First-principles data

1. Ni3Ti-type ZrPt3, substitutional Y impurity at the Zr site (site 2 of 2), 1 in 8: WC (remark: doubtful: it includes the strain energy of another functional's geometry) energy of substitution 0.0 eV